{"compound": "isolated slab with 6 metal-atom layers built from bulk P21/c ZrO₂ in the (1̄11) orientation", "system": "with 2 H2O taken up on each face, doped with 1 Al for Zr and 1 interstitial H per 44 Å² cell, dopants in the second cation layer", "method": "r²SCAN+rVV10", "remark": "not checked against measurements", "mean change on doping in the bond vectors of cation layer 1 (counted from the face near the dopants) [Å]": 0.11, "mean change on doping in the bond vectors of cation layer 2 (counted from the face near the dopants) [Å]": 0.24, "mean change on doping in the bond vectors of cation layer 3 (counted from the face near the dopants) [Å]": 0.06, "mean change on doping in the bond vectors of cation layer 4 (counted from the face near the dopants) [Å]": 0.01, "mean change on doping in the bond vectors of cation layer 5 (counted from the face near the dopants) [Å]": 0.00, "mean change on doping in the bond vectors of cation layer 6 (counted from the face near the dopants) [Å]": 0.00}